Computed values

| Formula | Symmetry | Method | Result |
|---|---|---|---|
| Ni4Pd4Pt | I4/mmm | DFT (r2SCAN) | site moments (Ni) 0.98 μB; site moments (Pd) 0.29 μB; site moments (Pt) 0.40 μB |
| TaWCrMn | F-43m, #216 | DFT (r2SCAN) | nearest neighbours (Ta–Cr) 2.62 Å; nearest neighbours (Ta–Mn) 2.62 Å; nearest neighbours (W–Cr) 2.62 Å |